{"compound": "a-InGaZnO4 model prepared by cooling at 3 K/ps", "system": "O atom (bonded to 3 In and 1 Zn; 3.26 Å from the defect) at interstitial H (charge -1; as a hydroxyl; nearest metals Ga at 2.4 Å, Zn at 2.6 Å, Ga at 2.6 Å, In at 2.7 Å and In at 2.9 Å)", "method": "HSE06 on r2SCAN geometries", "remark": "such values missed their lab check; a learned potential made the glass; metals trap two of the electrons, and in HSE06 such forms are almost never as stable as charge +1; includes a lasting rearrangement of the glass", "¹⁷O quadrupolar coupling constant C_Q [MHz]": -1.96}